Calculated properties

[GGA-PBE] Ga1 Ni2 Zn1 [P4/mmm, tetragonal] (remark: doubtful: it includes the strain energy of another functional's geometry): formation energy per atom = -0.28 eV/atom